Calculated properties

Calculations on Pt<sub>i</sub> in Mg<sub>3</sub>CdTe<sub>4</sub> (#215) (an ordered alloy) with r2SCAN+rVV10 yield a Bader charge of the Pt atom (defect charge +1) of -0.83 e, a Bader charge of the Pt atom (defect charge 0) of -1.03 e, a Bader charge of the Pt atom (defect charge -1) of -1.35 e and a Bader charge of the Pt atom (defect charge -2) of -1.98 e.